Simulation summary

| compound | symmetry | system | theory | remark | result |
|---|---|---|---|---|---|
| Hf₄Nb₄ZnIn | Cmmm, orthorhombic | - | r²SCAN | - | electronic DOS in a window of about ±0.4 eV centered on the Fermi energy 0.884 states/eV per atom; G_Hill 52.24 GPa; polycrystalline Young's modulus (Hill) 138.1 GPa; highest zone-center phonon frequency of the computed cell 219.8 cm-1; mixing energy relative to Hf₂Nb₂In and Hf₂Nb₂Zn in the I4/mmm structure 8.438 meV per atom; νH 0.322 |
| ordered LaW₂Si₀.₅Ge₁.₅C | I4mm, tetragonal | - | mBEEF | - | electronic DOS in a window of about ±0.4 eV centered on the Fermi energy 0.425 states/eV per atom |
| TaVPt2 | Fmmm | - | PBEsol | - | electronic DOS in a window of about ±0.4 eV centered on the Fermi energy 0.744 states/eV per atom; highest zone-center phonon frequency of the computed cell 263.4 cm-1 |
| Si₆GeCSn₄ | C2, monoclinic | - | r²SCAN | - | electronic DOS in a window of about ±0.4 eV centered on the Fermi energy 0.101 states/eV per atom |
| ordered Ti₂Sn₀.₅Ge₀.₅AsTe₂ | I-42m, tetragonal | - | r²SCAN+rVV10 | - | electronic DOS in a window of about ±0.4 eV centered on the Fermi energy 0.500 states/eV per atom |
| LuCo2Ge2 | Fmmm | - | r²SCAN | - | electronic DOS in a window of about ±0.4 eV centered on the Fermi energy 0.550 states/eV per atom |
| Ca₂Co₄B₄ON | Cmmm, orthorhombic | +2.4% strain applied along the [100] axis | r²SCAN+rVV10 | - | electronic DOS in a window of about ±0.4 eV centered on the Fermi energy 0.510 states/eV per atom; E_strain 5.653 meV per atom; uniaxial stress (+ tensile, − compressive) 7.125 GPa |
| La₄Y₄BiSb₃ | I4mm, tetragonal | - | HSE06 | - | electronic DOS in a window of about ±0.4 eV centered on the Fermi energy 0.656 states/eV per atom; mixing energy relative to LaYBi and LaYSb in the P4/nmm structure 1.184 meV per atom |
| ordered TiAsTe₀.₂₅Se₀.₇₅ | C2, monoclinic | - | PBEsol | doubtful: it relaxed to a cell whose proportions differ from the given one's by over 8% | electronic DOS in a window of about ±0.4 eV centered on the Fermi energy 0.215 states/eV per atom; G_Hill 75.57 GPa; polycrystalline Young's modulus (Hill) 183.5 GPa; highest zone-center phonon frequency of the computed cell 318.9 cm-1; mixing energy relative to TiAsTe and TiAsSe in the Immm structure 13.10 meV per atom; νH 0.214 |
| MnP-type PtGe | Pnma | - | AM05 | - | electronic DOS in a window of about ±0.4 eV centered on the Fermi energy 0.279 states/eV per atom |
| FeCoPt₂Ni₄ | C222, orthorhombic | - | r²SCAN | - | electronic DOS in a window of about ±0.4 eV centered on the Fermi energy 0.800 states/eV per atom; degree of spin polarisation around EF -65.51 %; highest zone-center phonon frequency of the computed cell 267.4 cm-1; maximum spin magnetic moment on a single atom 3.308 μ_B; mixing energy relative to CoPtNi₂ and FePtNi₂ in the I-4m2 structure -3.252 meV per atom |
| CaIn₄BiSb | Cm, monoclinic | - | HSE12 | doubtful: it relaxed to a cell whose proportions differ from the given one's by over 8% | electronic DOS in a window of about ±0.4 eV centered on the Fermi energy 0.400 states/eV per atom; mixing energy relative to CaIn₄Bi₂ and CaIn₄Sb₂ in the C2/m structure 2.169 meV per atom |
| Ga2Al3S8 | C2/m | - | HSE06 | - | electronic DOS in a window of about ±0.4 eV centered on the Fermi energy 0.228 states/eV per atom |
| CaRuO₄F | C2/m, monoclinic | - | AM05 | - | electronic DOS in a window of about ±0.4 eV centered on the Fermi energy 0.513 states/eV per atom; degree of spin polarisation around EF 35.21 %; maximum spin magnetic moment on a single atom 0.493 μ_B |
| CoNiGa₂ | P4/mmm, tetragonal | - | PBEsol+SOC | - | electronic DOS in a window of about ±0.4 eV centered on the Fermi energy 0.570 states/eV per atom; maximum spin magnetic moment on a single atom 0.613 μ_B; maximum magnitude of the site-projected orbital moment 0.031 μ_B |
| FeCoSn₂Si₂ | C2, monoclinic | - | LDA | - | electronic DOS in a window of about ±0.4 eV centered on the Fermi energy 0.701 states/eV per atom |
| Ba₂Ag₆SnPb | Amm2, orthorhombic | - | PBEsol | - | electronic DOS in a window of about ±0.4 eV centered on the Fermi energy 0.452 states/eV per atom; G_Hill 12.51 GPa; polycrystalline Young's modulus (Hill) 34.82 GPa; highest zone-center phonon frequency of the computed cell 178.8 cm-1; νH 0.392; longitudinal wave speed cL in a polycrystal 2.935 km/s |
| NiPt₃Cu₈ | P-3m1, trigonal | - | PBEsol | - | electronic DOS in a window of about ±0.4 eV centered on the Fermi energy 0.443 states/eV per atom; G_Hill 77.65 GPa; polycrystalline Young's modulus (Hill) 206.7 GPa; elastic stiffness constant C11 349.8 GPa; elastic stiffness constant C12 144.0 GPa; elastic stiffness constant C13 131.1 GPa |
| La2AlGe | C2 | - | HSE06 | - | electronic DOS in a window of about ±0.4 eV centered on the Fermi energy 0.674 states/eV per atom; highest zone-center phonon frequency of the computed cell 274.4 cm-1 |
| W6PbGe2P3 | Cmm2 | - | r²SCAN | - | electronic DOS in a window of about ±0.4 eV centered on the Fermi energy 0.438 states/eV per atom; highest zone-center phonon frequency of the computed cell 397.9 cm-1; mixing energy relative to W₂GeP and W₂PbP in the P4mm structure 82.35 meV per atom |
| In₇SnPb | P312, trigonal | - | HSE12s+SOC | - | electronic DOS in a window of about ±0.4 eV centered on the Fermi energy 0.425 states/eV per atom; mixing energy relative to In₇Sn₂ and In₇Pb₂ in the P-31m structure 2.135 meV per atom |
| Y3GeTeSe | C2 | - | PBEsol | - | electronic DOS in a window of about ±0.4 eV centered on the Fermi energy 0.321 states/eV per atom; highest zone-center phonon frequency of the computed cell 219.7 cm-1; mixing energy relative to Y₃GeTe₂ and Y₃GeSe₂ in the Immm structure 18.28 meV per atom |
| MgTiRuIr | Imm2 | - | AM05 | - | electronic DOS in a window of about ±0.4 eV centered on the Fermi energy 0.686 states/eV per atom |
| SnSTe | F-43m, cubic | - | vdW-DF-C09 | - | electronic DOS in a window of about ±0.4 eV centered on the Fermi energy 0.333 states/eV per atom |